Calculated properties

compound  space group  case  method  remark  result  experiment
intermetallic Ca5Mg4Y  No. 123  -  optB88-vdW  -  average DOS within approximately ±0.2 eV of the Fermi level 1.171 states/eV per atom  -
ScAlN2  Pmm2  -  r2SCAN meta-GGA  -  unit-cell edge length a 3.013 Å; lattice constant b 4.374 Å; unit-cell parameter c 9.057 Å  -
scandium titanium bismuth antimonide Sc2Ti2BiSb  No. 107  -  r2SCAN+rVV10  -  average DOS within approximately ±0.4 eV of the Fermi level 1.049 states/eV per atom  -
ordered Ta0.5Nb0.5W2(11-20) surface  No. 164  t_film = 4.5 Å  r2SCAN meta-GGA  -  workfunction 4.60 eV  -
Nb2MoW5  Immm  -  DFT (PBEsol)  -  bulk elastic modulus 281 GPa  -
intermetallic Zr3Sn(001) surface  No. 63  t_film = 10.3 Å  DFT (PBEsol)  -  average DOS within approximately ±0.2 eV of the Fermi level 1.254 states/eV per atom  -
intermetallic NiAgCu2(100) surface  No. 139  t_film = 3.7 Å  HISS  doubtful  workfunction 4.40 eV  -
bismuth telluride BiTe2  No. 12  2D sheet, 2-layer-thick film  rVV10  doubtful  VBM depth below vacuum 4.70 eV  -
SbSeI  P21/c  Br substituting for I, 1 in 12  r2SCAN+D4  doubtful: it includes the strain energy of another functional's geometry  energy of substitution -0.29 eV  -
tetragonal palladium oxide  -  N-for-O substitution, 1 out of 16  GAM  -  energy of substitution 2.28 eV  -
palladium selenide Pd5Se  No. 12  (010) face, t_film = 4.3 Å  r2SCAN meta-GGA  -  average DOS within approximately ±0.2 eV of the Fermi level 0.851 states/eV per atom  -
Ir6Zn5Ge  Cmmm  -  PET-MAD-S 1.6 (machine-learned potential)  -  bulk elastic modulus 208 GPa  -
SrNiSiN  No. 129  As-for-N substitution, 1 out of 8  DFT (PBEsol)  -  energy of substitution 2.27 eV  -
InGa2AsSb2  Cm  -  DFT (PBEsol)  -  lowest ω_opt(Γ) (< 0 if imaginary) 43.65 1/cm  -
Cu4Ge2SeSTe4  Cm  -  vdW-DF-cx  -  average DOS within approximately ±0.4 eV of the Fermi level 0.307 states/eV per atom  -
intermetallic Sr2Al3Sn  No. 166  Ga-for-Al substitution, 1 out of 12  HSE06 hybrid DFT  -  average DOS within approximately ±0.4 eV of the Fermi level 0.327 states/eV per atom  -
Ag2ZnIn  I4/mmm  -  r2SCAN meta-GGA  -  unit-cell edge length a 4.155 Å; unit-cell parameter c 8.248 Å; theoretical density 9.235 g/cc; average nearest-neighbor distance 2.927 Å; smallest interatomic separation 2.927 Å  -
calcium gallium tin germanide Ca4Ga8Sn3Ge  No. 139  -  PET-MAD-S 1.6 (machine-learned potential)  -  isotropic aggregate VS 2.168 km/s; ΘD (elastic) 256.7 K  -
intermetallic Rh4PdAl5(110) surface  No. 123  t_film = 4.2 Å  r2SCAN meta-GGA  -  average DOS within approximately ±0.2 eV of the Fermi level 0.581 states/eV per atom  -
Y5Sc3As8  R-3m  neutral Y-on-Sc antisite, 32-atom cell  HSE06 hybrid DFT  -  computed occupied-unoccupied gap 0.034 eV  -
Cu2AsSe2S(010) surface  No. 36  t_film = 3.7 Å  HSE06 hybrid DFT  -  workfunction 5.87 eV  -
Cu3PSSe3  No. 8  Te-for-Se substitution (site 1 of 2), 1 out of 12  TM  -  computed width of the largest electronic gap close to EF 0.294 eV; computed occupied-unoccupied gap 0.294 eV  -
Cs2TiBr5I  I4mm  (100) surface, 11.5 Å film  DFT (PBEsol)  -  E_surf 0.09 J/m²  -
tellurantimony (antimony telluride)  -  Ni-for-Sb substitution, 1 out of 14  BEEF-vdW  doubtful: the moment doesn't fit the electron count, so bands are partly filled on this k-mesh  total magnetic moment per cell 1.312 μ_B; largest local magnetic moment (spin contribution) 0.820 μ_B  -
ordered Ge0.8Si0.2  No. 8  Sn-for-Si substitution (site 2 of 2), 1 out of 6  r2SCAN meta-GGA  -  energy of substitution 0.26 eV  -
Na2Li3RuO4  C2  -  r2SCAN meta-GGA  -  heat of formation -1.67 eV/atom  -
D03 Fe3Ga  -  -  SOGGA11  -  average DOS within approximately ±0.4 eV of the Fermi level 1.141 states/eV per atom; spin polarization P close to the Fermi level -9.77 %; largest local magnetic moment (spin contribution) 2.293 μ_B  ordered moment = 2.18 μB (for Fe, 298 K, site D)
alpha-lithium iridate  No. 12  Rh-for-Ir substitution, 1 out of 6  PET-OMat-S (machine-learned potential)  -  energy of substitution -0.55 eV  -
ordered Sn0.6Ge0.4  No. 5  neutral vacancy on the Sn sublattice (site 6 of 6), 30 atoms per supercell  DFT (PBEsol)  -  average DOS within approximately ±0.4 eV of the Fermi level 0.294 states/eV per atom  -
Y2IrSi2  C2/m  -  r2SCAN meta-GGA  -  heat of formation -1.05 eV/atom  -
magnesium manganese fluoride MgMn2F6  No. 148  (0001) face, t_film = 10.1 Å  PBEsol+U+SOC  -  magnetic moment 1.11 μB/atom  -
intermetallic CrCo5(100) surface  No. 12  t_film = 3.7 Å  MEAM (force field)  -  E_surf 2.17 J/m²  -